First-principles data

Compound  Case  Method  Remark  Result
bare (100) face of TiN  surface Ti atom (bonded to 5 N and H; 0.1 Å below the adsorbate-free surface's top heavy atom; one of 3 alike) beside the adsorbed product of the step SiH3(NSi2H6) → SiH3* + NSi2H6*, θ = 0.86 nm⁻²  PBEsol ΔSCF on r2SCAN+rVV10 geometries  its lab check passed, but had no case like this; the program warned about the relaxation's electronic state; its calibration, in a metal, may not carry over; the product may have lower forms  Ti 2p3/2 binding energy (referenced to the Fermi level, calibrated to one measured line) 454.76 eV
metal-insulator-metal stack of monoclinic (010) ZrO2 with (001) TiN electrodes  Ti atom (bonded to 5 N at 2.02 to 2.19 Å and 1 Cl at 2.54 Å; bonded to the added Cl; in the electrode's outer plane) at Cl on O's site (2.3 Å into the monoclinic ZrO2(010) from the electrode's outer plane) in a stack  r2SCAN ΔSCF  atoms' shifts narrowly missed their lab check; one small model of the interface; the stack has a lower, rebuilt form; includes a wider rearrangement of the stack; the stack's own moments are left out  Ti 2p3/2 BE (vs. EF, calibrated to one measured line) 454.95 eV; Ti 2p XPS chemical shift from the mean line of the electrode interior in the defect-free stack -0.17 eV
hydroxylated anatase TiO2(001), with 4.7 terminal OH per nm²  surface Ti atom (bonded to 6 O; 1.5 Å below the adsorbate-free surface's top heavy atom) beside intact adsorbed BuPO3H2, coverage 0.78 per nm²  PBEsol ΔSCF on r2SCAN+rVV10 geometries  its lab check passed, but had no case like this; the real surface's full reconstruction is left out; its calibration, in a metal, may not carry over; less sure for a transition metal in a compound  Ti 2p3/2 binding energy (referenced to the vacuum level of the adsorbate-free surface, calibrated to one measured line) 462.62 eV